DFT results

Crystal, Symmetry, System, Method, Remark, Result
Mo3Si, Pm-3n, "Pd on Si's site, rich limits set by the pure elements or spontaneous vacancies, ignoring other compounds", RPBE on r2SCAN geometries, not checked against measurements, "defect formation energy of dissolved Pd, Mo-rich chemical potentials, bulk Pd reference 0.19 eV; defect formation energy of dissolved Pd, Si-rich chemical potentials, bulk Pd reference 1.42 eV"
CuAu-I ordered InGaAs2, P-4m2, "Be on Ga's site next to a vacancy of As, In and Ga in alternate (001) planes (the real alloy is mostly random), charge 0, atom: As with 1 Be at 2.21 Å, 1 Ga at 2.46 Å and 2 In at 2.62 Å, 2.2 Å from the defect", HSE06 ΔSCF on r2SCAN geometries, such values missed their lab check; one k-point can split like atoms by about 0.3 eV, As 3d core-level shift relative to the perfect crystal -0.20 eV
clean hexagonal La2O3(0001), -, "C atom (in C5H7O2; bonded to O and 2 C; one of 2 alike) of reacted acetylacetone (enol) (split into C5H7O2 (on La) and H (on O)), areal coverage of 0.83 per square nanometer", r2SCAN ΔSCF on r2SCAN+rVV10 geometries, not checked against measurements; other products may be lower, "initial-state part of the C 1s shift (relative to C bonded to O and 2 C in gaseous Hacac, C-O 1.25 Å, C-C 1.43 to 1.50 Å) 0.24 eV"
silicon, Fd-3m, "Hf on an interstitial site at the Shockley partial with a 90° angle between Burgers vector and dislocation line, Burgers vector 1/6⟨112⟩, line along ⟨110⟩, glide plane (111), core structure: glide set, with the single-period reconstruction, one defect per 15.4 Å of line", HSE06 on r2SCAN geometries, "the same calculation in r2SCAN missed its lab check; the clean core has a lower form, which was corrected for", "E_b to the dislocation (q = +1, E_b > 0 attractive) 1.29 eV; E_b to the dislocation (q = +2, E_b > 0 attractive) 1.41 eV; E_b to the dislocation (q = 0, E_b > 0 attractive) 1.65 eV"
amorphous oxide of Ga and Zn in the atomic ratio 1:1, -, "Ga atom (neighbours O at 1.85, 1.87 and 1.91 Å; H at 1.55 Å; nearest metal Ga at 3.09 Å; 1.55 Å from the defect) at interstitial H (charge -1; as H on metal; nearest metals Ga at 1.6 Å, Ga at 2.5 Å, Zn at 2.7 Å, Ga at 2.8 Å and Zn at 3.0 Å)", HSE06 ΔSCF on r2SCAN geometries, "not checked against measurements; a learned potential made the glass; usually not the lowest form at this charge; includes a lasting rearrangement of the glass; without the cell's charged background, about 0.2 eV higher per unit of positive charge", Ga 2p core-level binding energy shift relative to the Ga average in the defect-free film -0.24 eV
amorphous Ga-Zn oxide (Ga:Zn = 5:1), -, "O atom (neighbours Ga at 1.83 Å (which has 4 O), Ga at 1.87 Å (5 O), Ga at 1.93 Å (5 O); 2.48 Å from the defect) at an O vacancy holding two H (charge 0; as two H on metals; the missing O was bonded to 3 Ga; nearest metals Ga at 1.9 Å, Ga at 2.1 Å, Ga at 2.6 Å, Ga at 3.0 Å and Ga at 3.4 Å)", HSE06 on r2SCAN geometries, such values missed their lab check; a learned potential made the glass, ¹⁷O quadrupole coupling constant (C_Q) 5.92 MHz; quadrupolar asymmetry parameter η_Q 0.29
"Cl-doped 2H-WSe2 (P63/mmc, 6.25% of Se sites substituted, 2.0×10²¹ cm⁻³)", -, "layered crystal in bulk form, neutral dopant superlattice, r2SCAN+rVV10 cell parameters of the undoped host, SOC excluded", LAK on r2SCAN+rVV10 geometries, the same calculation in HSE06 missed its lab check, "optical effective mass for E ∥ c (pure host, rigid bands, equal electron count) 0.593 m_0; in-plane (⊥ c) electron optical mass for the rigid-band host at equal carrier concentration 0.649 m_0"
amorphous InGaZnO_x (In/Ga/Zn molar ratio 5/1/6), -, hydroxyl's O at interstitial H (charge -1; with two electrons trapped on metals), r2SCAN ΔSCF, a learned potential made the glass; most sites may ionize in a larger cell; some sites aren't minima in HSE06; most sites include a lasting rearrangement of the glass; most sites are probably less stable than at charge +1, 1σ of the O 1s CLS (N = 31 sites) 0.53 eV
gallium at the coincidence-lattice interface of molybdenum (110) with the titanium-terminated (111) face of TiN, -, "solute coverage 1 atom per 0.98 nm², 14:13 coincidence cell, 0.8° rotation, TiN strained 0.2% and -2.7%", DFT-r2SCAN, "not checked against measurements; an idealized interface, with no sites tried inside the TiN", "free-surface segregation energy, solute on the TiN fracture surface, referenced to a substitutional site in bulk molybdenum (negative if bound) -0.32 eV"
hydroxylated α-Al2O3(0001) slab carrying 15.3 bridging OH groups per square nanometer of surface, -, "surface O atom (bonded to 2 Al, and to Sb of the adsorbate; accepting an H bond from O; level with the adsorbate-free surface's top heavy atom) beside the adsorbed product of the step O-H* + SbCl3 → O-SbCl2* + HCl, areal coverage of 0.73 per square nanometer", PBEsol ΔSCF on r2SCAN+rVV10 geometries, "its lab check passed, but had no case like this; the product may have lower forms; less sure, as electrons probably drifted into a level that the hole pulls down", binding energy E_b of the oxygen 1s level with respect to the vacuum level of the surface without adsorbates (calibrated to one measured line) 534.64 eV; O 1s core-level shift with respect to the substrate line 0.30 eV
amorphous oxide of In and Ga in the atomic ratio 3:1, -, "O atom (bonded to 4 In; 3.51 Å from the defect) at interstitial H (charge +1; as a hydroxyl; nearest metals In at 2.5 Å, In at 2.7 Å, In at 2.9 Å, In at 3.0 Å and In at 3.1 Å)", DFT-r2SCAN, such values missed their lab check; a learned potential made the glass, ¹⁷O quadrupole coupling constant (C_Q) 1.90 MHz; quadrupolar asymmetry parameter η_Q 0.86
4H-silicon carbide, -, "C_Si–C_Si complex, 4H polytype, charge +1, spin 1/2, on the quasi-cubic site of Si and the quasi-cubic site of Si, about C1 symmetry, nucleus: C with 3 C at 1.52 to 1.53 Å, part of the defect, 2.73 Å from the atom with the most spin", r2SCAN on HSE06 geometries, in a test radical the isotropic part was over 25% off the all-electron value, carbon-13 contact hyperfine coupling 4.00 MHz; axial component b of the carbon-13 hyperfine tensor (A∥ = a + 2b) -3.07 MHz
amorphous InGaZnO_x (In/Ga/Zn molar ratio 3/2/1), -, "O atom (bonded to 3 Ga at 1.83 to 1.88 Å), non-defective cell, melt-quench realization 8", DFT-r2SCAN, such values missed their lab check; a learned potential made the glass, ¹⁷O quadrupole coupling constant (C_Q) 5.71 MHz; quadrupolar asymmetry parameter η_Q 0.24
gas-phase proton-transfer reaction Rh(CH2CHCH2)(CO)2 + PH3 → Rh(PH2)(CO)2 + CH3CHCH2, -, -, ωB97X-D3(BJ), -, ΔS of reaction at 1 bar and 298 K 42.9 J/(mol K); zero-point energy correction to the reaction enthalpy 5.0 kJ/mol
beta-Ga2O3, C2/m, "Zr on Ga's site next to a vacancy of Ga, in its lowest form at each charge", DFT-r2SCAN, not checked against measurements, "minimum principal component of the elastic dipole tensor, charge state -2, Fermi level at the valence band maximum (positive for expansion) 3.1 eV; middle of the three eigenvalues of the elastic dipole P, charge state q = -2, Fermi level pinned at the VBM, P > 0 for expansion 8.9 eV; largest principal value of the elastic dipole tensor in charge state -2 with the Fermi level at the VBM (positive for lattice expansion) 19.0 eV"
third transition state (TS3) on the pathway in which NH2O⁻ attacks SiH3-GeH3 (a cluster representing SiGe) in water and cleaves its Si–Ge bond, -, "3 further explicit waters, etchant at 1 mol/L, associative path; at this point: H transfer", ωB97M-V/SMD//B3LYP-D4, -, IAO-derived charge of the silicon center 1.02 e; IAO-derived partial atomic charge on the Ge being displaced -0.02 e
reaction Ni(iPr-dad)* → Ni* + iPr-dad* on Al-terminated Ni2Al3(10-11), -, "iPr-dad: 1,4-diisopropyl-1,4-diazabutadiene", optB88-vdW//rev-vdW-DF2, this method puts whole depositions too far uphill; the surface itself rearranges, ΔE_r (each adsorbed species calculated separately) -0.18 eV
gas-phase dissociative electron attachment e⁻ + Ti(OMe)3(OSiMe3) → Ti(OMe)3⁻ + OSiMe3, -, -, ωB97M-V//ωB97X-D3(BJ), not checked against measurements, thermochemical threshold E_th(0 K) 4.61 eV
T-phase (P42/nmc) Hf0.5Zr0.5O2 (101) film with 5 layers of metal ions and vacuum on both sides, -, "indexing cell 3.6 × 3.6 × 5.2 Å, alternate-plane Hf/Zr order, substitution per face: 1 × (2 Cl for one O) per 45 Å²", one-shot HSE06 on r2SCAN+rVV10 orbitals and geometries, not checked against measurements; the bare film is only metastable, "reaction energy relative to the bare film per O replaced by 2 Cl, consuming HCl and releasing H2O (negative if favorable) -2.025 eV; Δ(E_vac − E_VBM) relative to the bare film (bulk VBM, mean of the two faces) 1.09 eV"
amorphous InGaZnO_x (In/Ga/Zn molar ratio 2/1/1), -, "Ga atom (bonded to 4 O at 1.87 to 1.90 Å), non-defective cell, melt-quench realization 8", DFT-r2SCAN, such values missed their lab check; a learned potential made the glass, ⁷¹Ga quadrupole coupling C_Q (eQV_zz/h) -13.2 MHz; quadrupolar asymmetry parameter η_Q 0.77
the reaction NH3* + F* → NH2* + HF* on Ru(0001) precovered with 11.8 F per nm², -, 1.02 nm² cell, r2SCAN+rVV10//rev-vdW-DF2, the same calculation in rev-vdW-DF2 missed its lab check on clean surfaces' barriers, reaction barrier referenced to the separately adsorbed reactants 1.53 eV
oxidation of the Si–H bond in the silicon cluster model SiH2(SiH3)–H by peracetic acid in water, -, "one-step oxidation pathway at c_etchant = 1 M, model with 3 additional explicit H₂O", ωB97M-V/C-PCM//B3LYP-D4, this method missed its lab check; the change with temperature is unreliable, log10 of the Eyring rate constant per bond (s⁻¹) at 80 °C and 1 M etchant -11.1
amorphous InGaZnO_x (In/Ga/Zn molar ratio 3/1/1), -, "O atom (bonded to 3 In and 1 Zn at 2.02 to 2.26 Å), non-defective cell, melt-quench realization 7", DFT-r2SCAN, such values missed their lab check; a learned potential made the glass, ¹⁷O quadrupole coupling constant (C_Q) 2.15 MHz; quadrupolar asymmetry parameter η_Q 0.37
SiH3Cl adsorbed on Si-terminated TaSi2(10-12) precovered with 9.2 Cl per nm², -, 1.53 nm² cell, rev-vdW-DF2, the surface itself rearranges; the layer rearranges into a lower form than its reference; may include a further rebuilding of the surface; the layer is metastable, net charge of the adsorbed species by Bader analysis 0.01 e; work function shift upon adsorption 0.02 eV; largest harmonic frequency of the adsorbed species 2196 cm⁻¹